Computed values

## Ni4ZnCdO8 (I-4)
PBEsol+U results
calculated VBM–CBM gap: 0.23 eV

## In2CS (P3m1), (11-20)-oriented surface, 5.7 Å thin film
DFT (PBEsol) results
calculated VBM–CBM gap: 0.20 eV